Calculated properties

elementary step BH2* + * → BH* + H* on Mo(111) / rev-vdW-DF2 / B-H distance in the transition state (breaking bond) 1.82 Å / magnitude of the transition state's imaginary frequency (rigid slab) 560 cm-1 / net Bader charge on the adsorbate in the transition state -0.96 e / zero-point correction to the forward barrier -0.09 eV
BH3(a) → BH2(a) + H(a) on the Rh(111) surface with a preadsorbed chlorine density of 4.0 atoms/nm², 1.01 nm² cell / rev-vdW-DF2 / B-H distance in the transition state (breaking bond) 1.97 Å / magnitude of the transition state's imaginary frequency (rigid slab) 219 cm-1 / net Bader charge on the adsorbate in the transition state 0.13 e / zero-point correction to the forward barrier -0.05 eV
the reaction BH2OH* → BHOH* + H* on Ru(0001) / rev-vdW-DF2 / B-H distance in the transition state (breaking bond) 1.77 Å / magnitude of the transition state's imaginary frequency (rigid slab) 277 cm-1 / net Bader charge on the adsorbate in the transition state -0.15 e
elementary step BH3* + * → BH2* + H* on Ir(111) / rev-vdW-DF2 (remark: the saddle is mainly another motion than the bond's breaking; further bonds break past the saddle) / B-H distance in the transition state (breaking bond) 1.39 Å / magnitude of the transition state's imaginary frequency (rigid slab) 465 cm-1 / net Bader charge on the adsorbate in the transition state 0.02 e / zero-point correction to the forward barrier -0.02 eV
elementary step BHCl2* + * → BCl2* + H* on Co(0001) / rev-vdW-DF2 / B-H distance in the transition state (breaking bond) 1.90 Å / magnitude of the transition state's imaginary frequency (rigid slab) 609 cm-1 / net Bader charge on the adsorbate in the transition state -0.49 e / zero-point correction to the forward barrier -0.11 eV